Computed values

clean strained Si(001)-(2×1), ε_∥ = +3.0%, neutral Bi atom on Si's site, 2.51 nm² surface cell by r²SCAN+rVV10 (remark: a bare dimer is flat rather than buckled in some state; includes a rearrangement of the surface; on this stretched face a flat dimer may be lower; the reference has a trapped carrier, so it depends on that one's depth) → mean Bi–host bond length in the fourth atomic layer (under a dimer row) 2.87 Å
H-covered Ge(001)-2×1, neutral Bi atom on Ge's site, 1.28 nm² cell by r²SCAN+rVV10 → average Bi bond length to host neighbours, layer 3 (between dimer rows) 2.73 Å, d̄(Bi–host), third layer, under-row site 2.69 Å, mean Bi–host bond length in the fourth atomic layer (between the dimer rows) 2.72 Å, mean Bi–host bond length in the fourth atomic layer (under a dimer row) 2.67 Å, average bond length between a Bi atom in the sixth atomic layer and its host neighbors 2.70 Å, mean bismuth–host bond length in the ninth atomic layer 2.69 Å